Simulation summary

Calculations on an O atom (bonded to 2 In and 2 Zn at 1.97 to 2.25 Å) in amorphous In-Zn oxide (In:Zn = 1:1) (defect-free, quenched sample 6) with HSE06 on r2SCAN geometries (remark: such values missed their lab check; a learned potential made the glass) yield a NQCC C_Q for ¹⁷O of -1.63 MHz.

Calculations on an O atom (bonded to 4 In; 3.12 Å from the defect) at an O vacancy with one H 3.2 Å away (charge -1; as H on metal; the missing O was bonded to 1 In and 2 Ga; the metals nearest to the vacant site are In at 1.7 Å, Ga at 1.7 Å, Ga at 2.2 Å, Ga at 2.6 Å and Ga at 3.5 Å) in amorphous InGaO_x (In/Ga = 1/1) with HSE06 on r2SCAN geometries (remark: such values missed their lab check; a learned potential made the glass; metals trap two of the electrons, and in HSE06 such forms are almost never as stable as charge +1; includes a lasting rearrangement of the glass; the sign means little, as η is near 1) yield a NQCC C_Q for ¹⁷O of 1.24 MHz.

Calculations on an O atom (bonded to 3 Ga; 1.64 Å from the defect) at interstitial H (charge -1; as a hydroxyl; nearest metals Zn at 2.3 Å, Ga at 2.4 Å, Ga at 2.5 Å, Ga at 2.7 Å and Ga at 2.8 Å) in amorphous GaZnO_x (Ga/Zn = 2/1) with LAK on r2SCAN geometries (remark: such values missed their lab check; a learned potential made the glass; metals trap two of the electrons; includes a lasting rearrangement of the glass) yield a NQCC C_Q for ¹⁷O of 4.35 MHz.

With r²SCAN, we obtain for an O atom (bonded to 2 In, 1 Ga and 1 Zn at 1.89 to 2.33 Å) in amorphous multicomponent oxide with In, Ga and Zn cations in a mole ratio of 2:3:1 (melt-quench model no. 3, without defects) (remark: such values missed their lab check; a learned potential made the glass) a NQCC C_Q for ¹⁷O of 3.03 MHz and an EFG asymmetry parameter η of 0.11.

Calculations on an O atom (bonded to 2 In and 2 Zn at 1.93 to 2.32 Å) in amorphous InZnO_x (In/Zn = 2/1) (melt-quench model no. 7, without defects) with r²SCAN (remark: such values missed their lab check; a learned potential made the glass) yield a NQCC C_Q for ¹⁷O of -3.41 MHz and an EFG asymmetry parameter η of 0.48.

With HSE06 on r2SCAN geometries, we obtain for an O atom (bonded to 2 Ga and 1 Zn; 2.75 Å from the defect) at interstitial H (charge +1; as a hydroxyl; nearest metals Zn at 2.2 Å, Ga at 2.3 Å, Zn at 2.4 Å, Zn at 2.6 Å and Ga at 2.6 Å) in amorphous GaZnO_x (Ga/Zn = 1/1) (remark: such values missed their lab check; a learned potential made the glass) a NQCC C_Q for ¹⁷O of 5.28 MHz.

With HSE06 on r2SCAN geometries, we obtain for an O atom (bonded to 1 In and 3 Ga; to 1 In and 2 Ga without the defect; 2.56 Å from the defect) at an O vacancy holding one H (charge -1; as H on metal; the missing O was bonded to 3 In and 1 Ga; nearest metals Ga at 1.7 Å, In at 1.9 Å, In at 2.4 Å, In at 2.5 Å and In at 3.6 Å) in amorphous In-Ga oxide (In:Ga = 3:1) (remark: such values missed their lab check; a learned potential made the glass; it may ionize in a larger cell; metals trap two of the electrons, and in HSE06 such forms are almost never as stable as charge +1) a NQCC C_Q for ¹⁷O of -4.58 MHz.

With r²SCAN, we obtain for an O atom (bonded to 1 In, 1 Ga and 1 Zn; 3.44 Å from the defect) at an O vacancy (charge +2; the missing O was bonded to 1 In, 1 Ga and 2 Zn; nearest metals Zn at 1.5 Å, Ga at 2.3 Å, In at 2.4 Å, Ga at 3.2 Å and Zn at 3.3 Å) in underdense amorphous InGaZnO4 of density 5.53 g/cm³ (remark: such values missed their lab check; a learned potential made the glass) a NQCC C_Q for ¹⁷O of 5.78 MHz and an EFG asymmetry parameter η of 0.32.

Calculations on an O atom (bonded to 2 In and 1 Ga; 2.43 Å from the defect) at an O vacancy holding two H (charge 0; as two H on metals; the missing O was bonded to 2 Ga; nearest metals Ga at 1.7 Å, Ga at 1.9 Å, Ga at 2.6 Å, In at 3.4 Å and In at 3.5 Å) in amorphous InGaO_x (In/Ga = 1/2) with LAK on r2SCAN geometries (remark: such values missed their lab check; a learned potential made the glass; includes a lasting rearrangement of the glass) yield a NQCC C_Q for ¹⁷O of 5.11 MHz.

With LAK on r2SCAN geometries, we obtain for an O atom (bonded to 1 In and 3 Zn; 3.48 Å from the defect) at interstitial H (charge +1; as a hydroxyl; nearest metals Zn at 2.5 Å, In at 2.6 Å, Zn at 2.6 Å, Zn at 2.6 Å and In at 3.0 Å) in amorphous InZnO_x (In/Zn = 1/2) (remark: such values missed their lab check; a learned potential made the glass; includes a lasting rearrangement of the glass) a NQCC C_Q for ¹⁷O of 2.73 MHz.

Calculations on an O atom (neighbours Ga at 1.87 Å (which has 4 O), Ga at 1.98 Å (4 O), Ga at 1.99 Å (4 O), In at 2.28 Å (6 O); H at 2.28 Å; 2.28 Å from the defect) at an O vacancy holding two H (charge 0; as two H on metals; the missing O was bonded to 3 Ga; nearest metals Ga at 2.0 Å, Ga at 2.1 Å, Ga at 2.5 Å, Ga at 3.4 Å and In at 3.5 Å) in amorphous InGaO_x (In/Ga = 1/5) with r²SCAN (remark: such values missed their lab check; a learned potential made the glass) yield a NQCC C_Q for ¹⁷O of -1.76 MHz and an EFG asymmetry parameter η of 0.85.

Calculations on an O atom (bonded to 4 Zn at 1.87 to 2.13 Å) in amorphous GaZnO_x (Ga/Zn = 1/5) (melt-quench model no. 5, without defects) with HSE06 on r2SCAN geometries (remark: such values missed their lab check; a learned potential made the glass) yield a NQCC C_Q for ¹⁷O of -1.93 MHz.